compound	space group	case	functional	remark	result
polar o-ZrO₂ with 6.25% of the cations replaced by Si	-	zero stress, one Zr₃₀Si₂O₆₄ special quasirandom structure (SQS)	r²SCAN+rVV10	-	average clamped static dielectric constant 26.8; low-frequency dielectric constant along [100], the long axis, at constant strain 19.7; static dielectric constant along b at fixed strain 29.1; static dielectric tensor component ε33 at fixed strain, with 3 along the polar axis c 31.6
non-crystalline SiO₂ with 4.1 surface OH groups per square nanometer	-	reaction O-H* + HfCl4 → O-HfCl3* + HCl at a full inhibitor layer of dichlorodimethylsilane (bound by SiMe2Cl2 + H* → SiC2H6Cl* + HCl; 2.8 per nm²), surface cell area 1.45 nm²	r²SCAN+rVV10	one patch of a glass that a learned potential made; the slab has a lower form	transition-state Bader charge of the reacting O atom -1.50 e; transition-state Bader charge of the reacting H atom 0.48 e; transition-state Bader charge of the reacting Hf atom 2.50 e; transition-state Bader charge of the reacting Cl atom -0.49 e
hydrogen interstitial (H_i) in amorphous In-Ga oxide with In:Ga = 1:2	-	180-atom supercell, sample 6, EF at the CBM, referenced to ½H₂	r2SCAN	a learned potential made the glass; not checked against measurements	defect formation energy at the lowest-energy site, q = +1 -0.90 eV; defect formation energy at the lowest-energy site (q = -1, only the hydride counted for q = -1) 0.65 eV; energy of formation at the most favourable site as a hydroxyl group with two neighbouring trapped electrons (charge -1) 0.23 eV
vacuum-separated HfO₂ (001) slab containing 4 cation planes and constructed from the non-centrosymmetric orthorhombic structure (space group Pca2_1)	-	polarization along c, 1 OH⁻ adsorbed on the positive surface and 1 H⁺ on the negative surface per 26 Å² cell	LDA on r²SCAN+rVV10 geometries	not checked against measurements	surface energy (mean of both faces, relative to the crystal and free H2O at 0 K) 1.4 J m⁻²; energy with respect to the bulk monoclinic (P21/c) phase and isolated H₂O at 0 K 601.8 meV per cation; bulk energy difference ΔE, parent phase minus monoclinic (P21/c) phase 48.6 meV per cation
In₂O₃ with an amorphous structure	-	In atom (bonded to 5 O; to 6 O without the defect; 2.59 Å from the defect) at an O vacancy (charge +2; the missing O was bonded to 4 In; nearest metals In at 2.3 Å, In at 2.5 Å, In at 2.5 Å, In at 2.6 Å and In at 3.1 Å)	r2SCAN	not checked against measurements; a learned potential made the glass; without the cell's charged background, about 0.2 eV higher per unit of positive charge; with the core hole its sign may differ	In 1s BE shift (initial state only) vs. mean In BE of the defect-free film 0.20 eV; initial-state contribution to the In 1s binding energy shift, referenced to the same atom with no defect present 0.18 eV
Ge (germanium)	-	Pdᵢ diffusion, path: the lowest for long-range travel, charge 0	HSE06	the same calculation in r2SCAN missed its lab check	lowest principal component of the activation elastic dipole tensor, transition state minus the orientation average of the ground state (positive if the crystal expands) -1.8 eV; middle eigenvalue of ΔP = P_saddle − ⟨P_ground state⟩, with ⟨ ⟩ the average over orientations (positive for lattice expansion) -1.2 eV; largest eigenvalue of ΔPij = Pij(saddle) − ⟨Pij(ground state)⟩ averaged over orientations (positive for lattice expansion) -0.6 eV
OH-covered wurtzite ZnO(0001) with 5.6 bridging OH groups per nm²	-	reaction O-H* + O-GaEt2* → (O)2GaEt* + C2H6 (later ligand exchange; following O-H* + GaEt3 → O-GaEt2* + C2H6; the grafted Ga is bonded to one O and one OH of the surface), 1.08 nm² supercell	rev-vdW-DF2//r²SCAN+rVV10	not checked against measurements; the polar slab has an unscreened field	E_rxn to the isolated products, best site sampled 0.45 eV
low-density a-InGaZnO₄ (ρ = 5.53 g/cm³)	-	O atom (bonded to 2 Ga and 1 Zn; 3.28 Å from the defect) at interstitial H (charge -1; as H on metal; nearest metals Zn at 1.6 Å, Zn at 1.7 Å, Zn at 2.5 Å, Zn at 2.9 Å and Zn at 3.1 Å)	HSE06 on r²SCAN geometries	such values missed their lab check; a learned potential made the glass; usually not the lowest form at this charge; includes a lasting rearrangement of the glass	oxygen-17 quadrupolar coupling C_Q 5.06 MHz
the aqueous cleavage of the Si-O bond of SiF3-OSiH3 (a cluster model of SiO2) by OH⁻ with N(CH3)4⁺	-	3 further explicit waters, etchant at 1 mol/L, its parts already together, associative path	r²SCAN-D4/SMD//B3LYP-D4	this method missed its lab check	relative Gibbs energy of the pre-reactive complex (25 °C, separated reactants as zero) 28.1 kJ mol⁻¹; Gibbs free energy at 25 °C of adduct intermediate Int1 referenced to the infinitely separated reactants -78.0 kJ mol⁻¹; ΔG‡(TS2) with respect to the separated reactants for Si–O bond formation at 25 °C -44.0 kJ mol⁻¹; Gibbs energy ΔG of the 2nd intermediate (addition complex) relative to the infinitely separated reactants at 25 °C -52.8 kJ mol⁻¹; Gibbs free energy of TS3 (2 H transfers) relative to the separated reactants at 25 °C -17.8 kJ mol⁻¹; G_rel of the 3rd intermediate (adduct, T = 25 °C, zero at isolated reactants) -29.9 kJ mol⁻¹
corundum (alumina)	-	Ca at the Al position, charge -1, atom: O with 3 Al at 1.79 to 1.91 Å and 1 Ca at 2.08 Å, 2.1 Å from the defect	r²SCAN ΔSCF	such values missed their lab check	O 1s core-level binding energy shift from the defect-free crystal -1.09 eV; O 1s initial-state CLS vs. defect-free bulk -1.19 eV; final-state term of the O 1s CLS (referenced to the defect-free bulk) 0.10 eV
transition-state structure for N diffusing into the Ru(101̄0) slab	-	θ_N = 1.4 atoms/nm², between the lowest surface minimum and the lowest subsurface minimum at depth ≤ 2.15 Å	rev-vdW-DF2	-	z(N) − z(top atoms of clean surface) -0.48 Å; distance from the nitrogen atom to its nearest ruthenium neighbor 1.84 Å; Bader net atomic charge Q(N) -0.91 e
c-boron nitride	-	O at the N position, q = +1, n_def = 1 × 10²⁰ cm⁻³, no scattering by free carriers	HSE06 (partly with r²SCAN force constants) + T-matrix and Boltzmann transport	the same calculation in r2SCAN missed its lab check on dopants that give free carriers; the defect's scattering is probably a little low	κ_lat at 300 K with boundary scattering (L = 20 nm) 64.0 W/(m K); κ_lat at 300 K with boundary scattering (L = 100 nm) 187 W/(m K); κ_lat at 300 K with boundary scattering (L = 1000 nm) 448 W/(m K)
a 5-atom Ru cluster on bare θ-TaN(0001), ending in Ta	-	lowest flat-lying form	PBEsol	-	closest Ru···Ru contact within the cluster 2.70 Å; shortest distance to a surface Ta atom 2.48 Å; cluster net charge from Bader analysis -3.08 e; Hirshfeld-partitioned net spin moment on the supported cluster 0.0 μB; adhesion energy from a single-point free-cluster reference at the supported geometry (positive if bound) 24.95 eV
monoclinic (P21/c) HfO2 with Cd on 9.38% of the cation sites and compensating vacancies on 4.69% of the O sites	-	stress-free, one quasi-random Hf29Cd3O61 cell	r2SCAN	not checked against measurements	smallest pseudocubic lattice constant 5.138 Å; intermediate pseudocubic lattice parameter 5.178 Å; largest pseudocubic lattice parameter 5.313 Å
gaseous SiH(NHMe)⁺	-	doublet, cation of: hydrido(methylamido)silicon	ωB97X-D3(BJ)	-	Hirshfeld charge q(Si) 0.73 e; Hirshfeld charge on the terminal H atom bonded to the central Si 0.04 e; Hirshfeld charge on the methylamido ligand 0.23 e; Hirshfeld atomic spin population of silicon 0.80; net Hirshfeld spin population at the lone H ligand of the central Si 0.13; Hirshfeld spin population on the methylamido ligand 0.07
isolated Mo adatom on Co(0001) with 25% Pb in the top layer	-	-	r²SCAN+rVV10	this method missed its lab check on metal adatoms; the adatom is metastable, as it's lower once it enters or rearranges the surface; the added element's arrangement is assumed	adatom binding energy relative to the free atom (negative = bound) -3.385 eV
the second intermediate in the aqueous cleavage of the Si-Si bond of Si(SiH3)2(OH)-SiH3 (a cluster model of silicon) by F⁻	-	6 further explicit waters, etchant at 1 mol/L, associative path; at this point: with the bond broken and a new group on the center	B3LYP-D4/C-PCM	-	distance between the central Si and the leaving Si 4.158 Å; interatomic distance between Si and F in the new bond 1.645 Å; angle between the newly formed bond and the leaving-group bond 107 deg
tetragonal (P42/nmc) ZrO2 with La on 6.25% of the cation sites and compensating vacancies on 1.56% of the O sites	-	clamped to the polar phase's (001) plane at -1% biaxial strain, in its own lowest orientation, one quasi-random Zr30La2O63 cell	r²SCAN+rVV10	-	Q_Bader(La), mean 2.14 e; Q_Bader(Zr), mean 2.69 e; Q_Bader(O), mean -1.35 e
oxidative addition Pt(CH₃)₂(CO)(g) + SiH₄(g) → PtH(SiH₃)(CH₃)₂(CO)(g)	-	-	collision theory for hard spheres 5 Å across	not checked against measurements; no saddle was found, and the real rate may be far lower; may be far slower at low pressure	log10 of an upper bound on the high-pressure-limit rate coefficient in cm³ molecule⁻¹ s⁻¹ at 100 °C -9.4; log10 of an upper bound on the high-pressure-limit rate coefficient in cm³ molecule⁻¹ s⁻¹ at 200 °C -9.3; log10 of an upper bound on the high-pressure-limit rate coefficient in cm³ molecule⁻¹ s⁻¹ at 300 °C -9.3; log10 of an upper bound on the high-pressure-limit rate coefficient in cm³ molecule⁻¹ s⁻¹ at 400 °C -9.3
C-substituted InP (F-43m, 3.7% C occupancy on the In site, 7.3×10²⁰ cm⁻³)	-	periodic array of neutral dopants, at the undoped r2SCAN+rVV10 lattice, site symmetry 3m, no spin-orbit coupling	r2SCAN	not checked against measurements; another form is close in energy, and other methods may prefer it	energy shift on doping of the lowest component of the split valence band maximum in the majority-spin channel -0.266 eV; spectral weight of the lowest level of the split valence band edge (majority spin) 9 %; ΔE_VBM (doped − undoped, 2nd-lowest sublevel, maj. spin) -0.024 eV; majority-spin spectral weight of the second-lowest VBM sublevel 60 %; shift on doping of the third-lowest level into which the valence band edge splits (majority spin) 0.394 eV; spectral weight of the third-lowest level into which the valence band edge splits (majority spin) 17 %
Cd₃In	#221	-	LAK	not checked against measurements; the lattice has imaginary phonons at 295 K in one or more functionals	ρ₀λ product (constant mean free path approximation) 8.44 ×10⁻¹⁶ Ω m²
clean NiAl(110) surface	-	surface Ni atom (bonded to 6 Al and 4 Ni, and to C of the adsorbate; level with the adsorbate-free surface's top heavy atom; one of 2 alike) beside intact adsorbed W(CO)6, adsorption density 1.08 nm⁻²	PBEsol ΔSCF on r²SCAN+rVV10 geometries	its lab check passed, but had no case like this; at best metastable, as a reacted form is lower	Ni 2p3/2 core-level binding energy (CLBE, Fermi-level reference, aligned to one measured peak) 853.53 eV; Ni 2p3/2 binding energy shift relative to the substrate peak 0.66 eV
a-InGaZnO (In:Ga:Zn = 1:1:4)	-	O atom (bonded to 1 In and 3 Zn; 2.78 Å from the defect) at an O vacancy (charge +2; the missing O was bonded to 1 In and 3 Zn; nearest metals Zn at 1.9 Å, Zn at 2.1 Å, In at 2.2 Å, Zn at 2.5 Å and Zn at 3.6 Å)	HSE06 on r²SCAN geometries	such values missed their lab check; a learned potential made the glass	oxygen-17 quadrupolar coupling C_Q -1.53 MHz
non-crystalline SiCN hydrogenated to 39 at.% H (cell formula Si₃₆N₂₂C₂₈H₅₄)	-	reaction Si-CH3 + NH3 → Si-NH2 + CH4 of one molecule with one Si-CH3 bond, for one 1.86 Å Si–C bond selected for low transition-state energy, attacked Si coordinated by 2 N and 2 C, leaving C by 3 H and 1 Si, at 110°, 111° and 112° to the breaking bond	transition-state theory on r²SCAN+rVV10	not checked against measurements; the glass is a bond-switching model; no tunnelling or back reaction	log₁₀ A (pre-exponential factor A in s⁻¹, with zero-point correction, 900 °C) 11.5
NH₃* + O* → NH₂* + OH* step on the (110) surface of CoAl with mixed Al/Co termination	-	-	harmonic transition-state theory on RPBE//rev-vdW-DF2	-	log10 of the reverse reaction rate per site in s⁻¹ at unit coverages and 300 °C 8.5
CO/Mo(110)	-	-	rev-vdW-DF2	this method missed its lab check on binding energies	ΔG_ads (harmonic approximation, 200 °C, 10 Pa) -0.83 eV; ΔG_ads (harmonic approximation, 300 °C, 10 Pa) -0.60 eV; ΔG_ads (harmonic approximation, 400 °C, 10 Pa) -0.37 eV
gas-phase reaction SiCl3(CH2CH2CH3) + SiH3OSiOSiH3 → SiCl(OSiH3)2(SiCl2(CH2CH2CH3))	-	second reactant: a molecular model of a twofold Si, which is a silylene; surface modeled: silica	ωB97X-D3(BJ)	-	Si–Cl interatomic distance for the bond that reacts in the first reactant 2.04 Å; MBO of the reacting Si–Cl bond in reactant 1 1.20; Si Hirshfeld charge (first reactant) 0.36 e
conversion of cyclo[CH(SiH₂)CHCHCHCH]* to cyclo[CH(SiH)CHCHCHCH]* + H* over RhSi(011) (MnP prototype, Si-terminated, axes b < a < c)	-	-	optB88-vdW//rev-vdW-DF2	the same calculation in rev-vdW-DF2 missed its lab check	activation energy (Ea) relative to the adsorbed reactant state 0.54 eV
amorphous-phase CaMgSi₂O₆	-	reaction Ca-O + H2O → Ca-OH + H-O of one molecule with one Ca-O bond, at one 2.45 Å bond picked for a low transition state and for a low product, with the attacked Ca bonded to 5 O, and the leaving O to 1 Si, 1 Mg and 1 Ca at angles of 98° and 137° to the bond	r²SCAN+rVV10	a learned potential made the glass; other bonds change too; rough, as the saddle's unstable mode wasn't resolved	ZPE correction to the TS energy (relative to the gas-phase molecule and the empty glass) 0.07 eV
CH₃C/Ni(111)	-	-	RPBE//rev-vdW-DF2	the same calculation in rev-vdW-DF2 missed its lab check	E_f (vs. CH₄(g), H₂(g)) 1.95 eV
initially bare anatase TiO2(101), after adsorbing 0.9 HF per nm²	-	reaction HF(g) → HF(surface, split or whole), 1.16 nm² cell	rev-vdW-DF2//r²SCAN+rVV10	not checked against measurements	mean energy change of the reaction on going from zero to this coverage -1.04 eV
clean RuAl(110) surface	-	surface Ru atom (bonded to H, 6 Al and 4 Ru; level with the adsorbate-free surface's top heavy atom) beside reacted SiH2I2 (split into SiH (on Ru), H (on Ru), I (on Ru) and I (on Al and Ru)), adsorption density 1.00 nm⁻²	PBEsol ΔSCF on r²SCAN+rVV10 geometries	its lab check passed, but had no case like this; its calibration, in a metal, may not carry over; other products may be lower	Ru 3d5/2 core-level binding energy (CLBE, Fermi-level reference, aligned to one measured peak) 278.59 eV